Q: What does rev-vdW-DF2 give for the dissociation step *COOH → *CO + *OH on the (100) facet of CoSi terminated by both Co and Si (remark: the saddle is mainly another motion than the bond's breaking)?
A: The C-O bond length in the transition state (breaking bond) is 1.43 angstrom, the magnitude of the imaginary frequency at the transition state in the rigid-slab approximation is 71 1/cm, the total net Bader charge of the adsorbed species in the TS geometry is -0.44 e and the change in forward activation energy on including zero-point energy is -0.05 eV.

Q: What does rev-vdW-DF2 give for CH3C(O)2CHC(CH3)O* → acac* + O* on the Rh(211) surface (acac: acetylacetonate)?
A: The C-O bond length in the transition state (breaking bond) is 1.85 angstrom, the magnitude of the imaginary frequency at the transition state in the rigid-slab approximation is 264 1/cm, the total net Bader charge of the adsorbed species in the TS geometry is -1.27 e and the change in forward activation energy on including zero-point energy is -0.04 eV.

Q: What does rev-vdW-DF2 give for the reaction HCHO* → CH2* + O* on Mo/N-terminated β-Mo2N(001)?
A: The C-O bond length in the transition state (breaking bond) is 2.02 angstrom, the magnitude of the imaginary frequency at the transition state in the rigid-slab approximation is 399 1/cm, the total net Bader charge of the adsorbed species in the TS geometry is -1.16 e and the change in forward activation energy on including zero-point energy is -0.04 eV.

Q: What does rev-vdW-DF2 give for the elementary step HCOOH* + * → HCO* + OH* on Mo(111)?
A: The C-O bond length in the transition state (breaking bond) is 1.86 angstrom, the magnitude of the imaginary frequency at the transition state in the rigid-slab approximation is 308 1/cm, the total net Bader charge of the adsorbed species in the TS geometry is -1.07 e and the change in forward activation energy on including zero-point energy is -0.05 eV.